Calculated properties

Q: What does r²SCAN give for YIn₂Sn₂ intermetallic in Cmcm?
A: The L* is 88, the color coordinate a* is 0.00, the CIE b* is 0.00 and the C* is 0.00.

Q: What does r²SCAN give for Os₂La₂Ge₂C in C2/m?
A: The N_5d(EF) of La in states/(eV·La atom) is 0.62, the N_4f(EF) of La in states/(eV·La atom) is 0.076, the N_5d(EF) of Os in states/(eV·Os atom) is 0.57, the N_4s(EF) of Ge in states/(eV·Ge atom) is 0.026, the N_4p(EF) of Ge in states/(eV·Ge atom) is 0.24 and the N_2p(EF) of C in states/(eV·C atom) is 0.11.